{"formula": "orthorhombic Ti3TaNb2W3Al3", "sg": "Imm2, orthorhombic", "case": "ε_biax = +1% in the (001) plane", "xc": "PET-OMat-S+D3(BJ) (machine-learned potential)", "lowest zone-center optical phonon frequency (negative if imaginary) [cm-1]": 66.03}
{"formula": "trigonal Mg2H2O3", "sg": "P-3m1, trigonal", "case": "ε_[11-20] = -1%, uniaxial", "xc": "HSE06+D3", "lowest zone-center optical phonon frequency (negative if imaginary) [cm-1]": 150.1}
{"formula": "LuSb2O4Cl", "sg": "P4/mmm", "xc": "DFT-r2SCAN", "lowest zone-center optical phonon frequency (negative if imaginary) [cm-1]": 72.84, "mean high-frequency relative permittivity": 5.498, "direction-averaged n(0)": 2.345}
{"formula": "orthorhombic BaPb2O3", "sg": "Immm, orthorhombic", "xc": "DFT-PBEsol", "lowest zone-center optical phonon frequency (negative if imaginary) [cm-1]": -207.1}
{"formula": "trigonal hafnium tungstate", "sg": "P-3m1, trigonal", "xc": "rVV10", "remark": "doubtful: it relaxed to a cell whose proportions differ from the given one's by over 8%", "lowest zone-center optical phonon frequency (negative if imaginary) [cm-1]": 27.54}
{"formula": "monoclinic Na2NiZnO4", "sg": "P2/m, monoclinic", "case": "ε_[100] = -1.2%, uniaxial", "xc": "DFT-HSE06", "lowest zone-center optical phonon frequency (negative if imaginary) [cm-1]": 138.6}
{"formula": "trigonal Ga3AlPAs3", "sg": "P3m1, trigonal", "xc": "DFT-r2SCAN", "lowest zone-center optical phonon frequency (negative if imaginary) [cm-1]": 53.06}
{"formula": "hexagonal CaCdOSe", "sg": "P63mc, hexagonal", "xc": "DFT-r2SCAN", "lowest zone-center optical phonon frequency (negative if imaginary) [cm-1]": 45.04, "mean high-frequency relative permittivity": 5.091, "direction-averaged n(0)": 2.256}
{"formula": "tetragonal InGa3P2Sb2", "sg": "P-4m2, tetragonal", "xc": "PET-OMat-S (machine-learned potential)", "lowest zone-center optical phonon frequency (negative if imaginary) [cm-1]": 49.14}
{"formula": "tetragonal ZnAl2SnN4", "sg": "I-42m, tetragonal", "xc": "DFT-r2SCAN", "lowest zone-center optical phonon frequency (negative if imaginary) [cm-1]": 172.4, "mean high-frequency relative permittivity": 5.328, "direction-averaged n(0)": 2.308, "birefringence (ne − no)": 0.007}
{"formula": "cubic ZnNiP", "sg": "F-43m, cubic", "xc": "DFT-PBEsol", "lowest zone-center optical phonon frequency (negative if imaginary) [cm-1]": 155.2, "dimensionless electron–phonon coupling λel-ph": 0.451, "electron mean free path at room temperature [nm]": 5.367}
{"formula": "tetragonal Zr5Co", "sg": "P4/mmm, tetragonal", "xc": "DFT-PBEsol", "lowest zone-center optical phonon frequency (negative if imaginary) [cm-1]": 58.93}